First-principles data

Crystal & Symmetry & Theory & Remark & ΔE$_{mix}$ vs. R3 Pd$_{4}$Ga$_{3}$Ge and R3 Pd$_{4}$Ga$_{3}$Sn [meV per atom] \\
\hline
ordered Pd$_{4}$Ga$_{3}$Sn$_{0.5}$Ge$_{0.5}$ & R3 & SG4 & doubtful: it includes the strain energy of another functional's geometry & 0.930 \\